Computed values

Sn substituting for Co at the Σ11 (113)[1-10] symmetric tilt grain boundary in fluorite CoSi2, substituting on the most open Co site, one solute atom per 0.94 nm² by DFT-r2SCAN (remark: not checked against measurements) → segregation energy from a substitutional site in bulk CoSi2 (negative if bound) -0.80 eV